First-principles data

Lu3MnC4 in Immm was studied in r2SCAN meta-GGA, where its heat of formation equals -0.43 eV per atom.

tetragonal YRhPdP2 in I-4m2, no. 119 was studied in r2SCAN meta-GGA, where its heat of formation equals -1.06 eV per atom.

Within r2SCAN meta-GGA, hexagonal Re2Be4C3 in P6_3/mmc, no. 194 is found to have a heat of formation of -0.01 eV per atom.

Within HSEsol, Sr2GeSe4 in Ama2 is found to have a heat of formation of -1.47 eV per atom.

Within r2SCAN meta-GGA, orthorhombic Cs2GeI4Br2 in Imm2, no. 44 is found to have a heat of formation of -1.04 eV per atom.

rhombohedral Li7NiN2 in R-3m, no. 166 was studied in r2SCAN meta-GGA, where its heat of formation equals -0.32 eV per atom.

rhombohedral LiScS2 in R-3m, no. 166 was studied in r2SCAN meta-GGA, where its heat of formation equals -2.02 eV per atom.

Within r²SCAN+rVV10, tetragonal TlSbSe2 in P4/mmm, no. 123 is found to have a heat of formation of -0.10 eV per atom.

tetragonal SrYCuCoO5 in P4mm, no. 99 was studied in r2SCAN meta-GGA, where its heat of formation equals -2.29 eV per atom.

Experiment gives K2O2 (Cmce) a formation enthalpy of -496 kJ/mol (298 K). Within r²SCAN+rVV10, orthorhombic K2O2 in Immm, no. 71 is found to have a heat of formation of -1.23 eV per atom.

Within r2SCAN meta-GGA, monoclinic Fe2Se3 in C2/m, no. 12 is found to have a heat of formation of -0.35 eV per atom.

Within PBE0, trigonal BaPb2F6 in P3, no. 143 is found to have a heat of formation of -2.93 eV per atom.

monoclinic Ti2ClF7 in Cm, no. 8 was studied in r²SCAN+rVV10, where its heat of formation equals -3.42 eV per atom.

When MnCl2 (CdI2 type) is measured, the formation enthalpy is -481 kJ/mol. Within r²SCAN+U, tetragonal MnCl2 in I-42d, no. 122 is found to have a heat of formation of -1.56 eV per atom.

rhombohedral CuNiF6 in R-3, no. 148 was studied in r2SCAN meta-GGA, where its heat of formation equals -1.79 eV per atom.

monoclinic Ce2(CN2)3 in C2/m, no. 12 was studied in r²SCAN+rVV10, where its heat of formation equals -0.90 eV per atom.

Within r2SCAN meta-GGA, hexagonal TiFeSi in P-62m, no. 189 (no spin) is found to have a heat of formation of -0.55 eV per atom.

Within r2SCAN meta-GGA, orthorhombic Th2VS5 in Pbam, no. 55 is found to have a heat of formation of -1.96 eV per atom.

Within r²SCAN+rVV10, monoclinic TlAuSe in C2/m, no. 12 is found to have a heat of formation of -0.25 eV per atom.

tetragonal Al2CrS4 in P4_2/mcm, no. 132 was studied in r²SCAN+rVV10, where its heat of formation equals -1.08 eV per atom.

Within r²SCAN+U, triclinic Fe3(PO4)2Cl3 in P-1, no. 2 is found to have a heat of formation of -1.83 eV per atom.

LaMnSb2 in P4/nmm was studied in r2SCAN meta-GGA, where its heat of formation equals -0.86 eV per atom.

tetragonal YAlC in P4/nmm, no. 129 was studied in r2SCAN meta-GGA, where its heat of formation equals -0.43 eV per atom.

rhombohedral NaHoO2 in R-3m, no. 166 was studied in HSE06 hybrid DFT, where its heat of formation equals -2.90 eV per atom.